compound, symmetry, theory, result
beryllium sulfide, "P3̄m1, trigonal", r2SCAN+rVV10, bulk over shear modulus 1.75; longitudinal sound speed 5.87 km/s; transverse sound speed 3.34 km/s; mean sound speed 3.71 km/s; Debye temperature 441 K; minimum lattice thermal conductivity 1.1 W/(m K)
CsOsC3O3Cl3, P21/c, r2SCAN shifted to the HSE06 gap, refractive index at long wavelengths 1.76; electronic permittivity 3.09; refractive index at 589 nm 1.80; birefringence at long wavelengths 0.035; birefringence at 589 nm 0.042; Abbe number 27